Computed values

tetragonal RhGaMgO4 (P4122), T = 600 K by DFT-r2SCAN -> frequency at which the normalised accumulated lattice thermal conductivity for 100 nm crystallites reaches 50% 90 cm-1, frequency at which the normalised accumulated lattice thermal conductivity for 100 nm crystallites reaches 90% 175 cm-1
hexagonal Ba3SbBO3 (P63/mmc) by r2SCAN and r2SCAN+rVV10 -> static ε_r 12.6